Computed values

- a-InGaO (In:Ga = 1:2), O atom (neighbours Ga at 1.91 Å (which has 4 O), Ga at 1.91 Å (5 O), In at 2.12 Å (6 O), In at 2.58 Å (6 O)), melt-quench model no. 4, without defects, 1 eV smearing, energy calibration from the experimental ZnO peak position: r2SCAN with a full core hole (remark: such values missed their lab check; a learned potential made the glass) O K-edge XANES onset energy at σ = 0.25 Mb 532.51 eV, O K-edge XAS centroid (528–548 eV) 538.57 eV, X-ray absorption peak energy Ep (O K edge, 1st of 3 peaks) 534.4 eV, O K-edge photoabsorption peak location (no. 2 of 3) 537.4 eV, energy of the 3rd of 3 absorption maxima at the oxygen K edge 539.5 eV